Calculations on substitutional vanadium on an zirconium site in a-Ni50Zr50 (mean of the per-site values) with RPBE on r2SCAN geometries (remark: the same calculation in r2SCAN missed its lab check; a learned potential made the glass; only 1 site gave a value; sites were chosen for an easy hop of the host's atom) yield a vacancy-assisted diffusion activation energy measured from the Zr self-diffusion value (difference of migration barriers, less the binding to the vacancy) of 0.60 eV.
With r2SCAN, we obtain for Ge on Zr's site in amorphous ZrB2 (mean over sites) (remark: not checked against measurements; a learned potential made the glass; some hops end in hardly any well; some hops differ from the host atom's; only 2 sites gave a value; sites were chosen for an easy hop of the host's atom) a vacancy-assisted diffusion activation energy measured from the Zr self-diffusion value (difference of migration barriers, less the binding to the vacancy) of -0.82 eV.